{"formula": "Si(100)-(2×1) passivated with one Cl per dimer atom (two per dimer)", "case": "etch step (*Si)2SiCl2 → the surface without it + SiCl2(g) (SiCl2 leaving; once the site has reacted with 1 Cl2), surface area of 1.18 nm² per cell", "xc": "transition-state theory on r2SCAN+rVV10", "remark": "this method missed its lab check on barriers; includes the strain of a crowded layer; the products lie above the transition state", "log10 of the rate constant of crossing the barrier in s⁻¹ (25 °C)": -10.1, "log10 of the rate constant of crossing the barrier in s⁻¹ (250 °C)": 0.4, "log10 of the rate constant of crossing the barrier in s⁻¹ (600 °C)": 5.9}
{"formula": "α-cristobalite SiO2(101) with 4.9 single silanols per nm²", "case": "reaction O-GaEt2* + H2O + H2O → O-GaEt(OH)* + C2H6 + H2O (co-reactant's ligand exchange; following O-H* + GaEt3 → O-GaEt2* + C2H6; the grafted Ga is bonded to one O and one OH of the surface), 1.63 nm² cell", "xc": "transition-state theory on ωB97M-V//r2SCAN+rVV10", "remark": "r2SCAN+rVV10 missed its lab check on barriers", "log10 of the rate constant of crossing the barrier in s⁻¹ (from the adsorbed state, 100 °C)": -3.0, "log10 of the rate constant of crossing the barrier in s⁻¹ (from the adsorbed state, 200 °C)": 0.2, "log10 of the rate constant of crossing the barrier in s⁻¹ (from the adsorbed state, 300 °C)": 2.3, "log10 of the rate constant of crossing the barrier in s⁻¹ (from the adsorbed state, 400 °C)": 3.8}
{"formula": "clean 2×1 surface of pseudomorphic Si0.5Ge0.5(001) with the Si in-plane lattice parameter (in-plane strain −2.0%)", "case": "reaction Ge (adatom) + Si (top layer) → Ge (top layer) + Si (adatom) (an adatom's exchange into the top layer), A = 2.36 nm² per surface cell", "xc": "transition-state theory on rev-vdW-DF2//r2SCAN+rVV10", "remark": "not checked against measurements; one random arrangement of the alloy", "log10 of the rate constant of crossing the barrier in s⁻¹ (400 °C)": 5.1, "log10 of the rate constant of crossing the barrier in s⁻¹ (600 °C)": 6.9, "log10 of the rate constant of crossing the barrier in s⁻¹ (800 °C)": 8.1, "log10 of the rate constant of crossing the barrier in s⁻¹ (1000 °C)": 8.8}